transition-state theory on rev-vdW-DF2 gives one Bi adatom on Si(111):Cl (one Cl on each surface Si) (remark: the same calculation in r2SCAN+rVV10 missed its lab check on barriers; a barrier under about 0.01 eV isn't resolved; the adatom is metastable, as it's lower once it enters or rearranges the surface; the prefactor is assumed, and may be tenfold off; only a scale, as the barrier is under 3 kT) a hop frequency per pathway in the easiest direction at 25 °C of 4.6e+12 s⁻¹, a hop frequency per pathway in the easiest direction at 100 °C of 6.1e+12 s⁻¹, a hop frequency per pathway in the easiest direction at 250 °C of 9.1e+12 s⁻¹ and a hop frequency per pathway in the easiest direction at 400 °C of 1.2e+13 s⁻¹.
transition-state theory on PBEsol predicts that a single W adatom on Cu(111) with Ge in a quarter of its top layer (remark: not checked against measurements; the adatom is metastable, as it's lower once it enters or rearranges the surface; functionals disagree on its spin; the added element's arrangement is assumed; the prefactor is assumed, and may be tenfold off) has a hop frequency per pathway in the easiest direction at 25 °C of 2.9e+11 s⁻¹.
transition-state theory on r2SCAN+rVV10 predicts that a single Mo adatom on Al(111) under 1.5% of biaxial tension (remark: not checked against measurements; functionals disagree on its spin) has a hop frequency per pathway in the easiest direction at 25 °C of 4.4e+10 s⁻¹ and a hop frequency per pathway in the easiest direction at 100 °C of 1.1e+11 s⁻¹.
transition-state theory on r2SCAN+rVV10 predicts that a single W adatom on Pt(111) with a quarter monolayer of C (remark: not checked against measurements; the program warned about an electronic state; the added element's arrangement is assumed) has a hop frequency per pathway in the easiest direction at 25 °C of 1.5e-10 s⁻¹, a hop frequency per pathway in the easiest direction at 100 °C of 5.3e-06 s⁻¹, a hop frequency per pathway in the easiest direction at 250 °C of 0.81 s⁻¹ and a hop frequency per pathway in the easiest direction at 400 °C of 600 s⁻¹.
transition-state theory on RPBE with r2SCAN+rVV10's prefactor predicts that a lone Co ad-atom on Au(100) (remark: the same calculation in r2SCAN+rVV10 missed its lab check on barriers) has a hop frequency per pathway in the easiest direction at 25 °C of 0.0031 s⁻¹, a hop frequency per pathway in the easiest direction at 100 °C of 3.5 s⁻¹, a hop frequency per pathway in the easiest direction at 250 °C of 10000 s⁻¹ and a hop frequency per pathway in the easiest direction at 400 °C of 880000 s⁻¹.